| Formula | Case | Method | Remark | Energy change on moving the solute from a substitutional site in bulk Rh to the segregation site [eV] |
|---|---|---|---|---|
| Si at the Σ3 (112)[1-10] symmetric tilt grain boundary in fcc Rh | substituting for Rh 1.4 Å from the boundary plane, one solute atom per 0.71 nm² | r2SCAN meta-GGA | this method missed its lab check | -0.41 |